Calculated properties

## isolated Ni adatom on clean Ta-terminated θ-TaN(0001)
rev-vdW-DF2 results
shortest adatom–Ta bond length at the global-minimum site: 2.49 Å
height above the topmost atom of the clean surface at the most stable adsorption site: 1.81 Å
Bader charge at the lowest-energy site: -0.56 e
Hirshfeld spin moment (absolute value) of the adsorbed atom at its global-minimum adsorption site: 0.00 μB

## single ruthenium adatom on Ta(110) whose surface layer is a quarter Ir
r²SCAN+rVV10 results
remark: the added element's arrangement is assumed
nearest Ta neighbor distance in the transition-state geometry of the most favorable hop: 2.34 Å
height above the topmost atom of the clean surface at the saddle point of the lowest-barrier hop: 1.78 Å
Bader charge at the transition state of the lowest-barrier hop: -0.73 e
magnitude of the adatom's Hirshfeld magnetic moment (spin only) at the easiest hop's transition state: 0.00 μB

## a single W adatom on two layers of pseudomorphic Ta on W(110)
r²SCAN+rVV10 results
remark: the added element's arrangement is assumed
nearest Ta neighbor distance in the transition-state geometry of the most favorable hop: 2.45 Å
height above the topmost atom of the clean surface at the saddle point of the lowest-barrier hop: 1.87 Å
Bader charge at the transition state of the lowest-barrier hop: -0.52 e
magnitude of the adatom's Hirshfeld magnetic moment (spin only) at the easiest hop's transition state: 0.60 μB

## lone rhodium adatom at an A step on Rh(111) whose edge has tantalum in every second site
DFT-PBEsol results
remark: the added element's arrangement is assumed
closest Ta contact distance at the base of the step: 2.50 Å
Bader net atomic charge at the bottom of the step: -0.24 e
magnitude of the Hirshfeld spin moment at the step's foot: 0.00 μB

## Mo/Ta(2 ML)/Mo(110) with the overlayer pseudomorphic, single adatom
r²SCAN+rVV10 results
remark: the added element's arrangement is assumed
shortest adatom–Ta bond length at the global-minimum site: 2.49 Å
height above the topmost atom of the clean surface at the most stable adsorption site: 1.78 Å
Bader charge at the lowest-energy site: -0.42 e
Hirshfeld spin moment (absolute value) of the adsorbed atom at its global-minimum adsorption site: 0.00 μB